Computed values

| crystal | space group | case | functional | computed minimum direct energy gap [eV] |
|---|---|---|---|---|
| Zr2Si3C5 | P3m1, No. 156 | - | HSE06@PBE | 1.699 |
| Cd5ZnSSe5 | Pm, No. 6 | - | PBE | 0.514 |
| Hf2TiGeO8 | P2, No. 3 | uniaxial strain ∥ [001]: -0.75% | PBEsol | 3.061 |
| BiSbSeTe2 | - | two-dimensional crystal, under an in-plane biaxial strain of +4% | PBE | 0.874 |